DFT results

When Hf2SiN4 in #227 is calculated with HSE06, the calculated band gap is 0.00 eV.
We ran HSE06 on HfSnO4 in #13 and found that its calculated band gap is 5.26 eV.
We ran HSE06 on Ga4Hf3O12 in #12 and found that its calculated band gap is 5.06 eV.
We ran HSE06 on Li2Gd4Bi8O19 in #5 and found that its calculated band gap is 3.09 eV.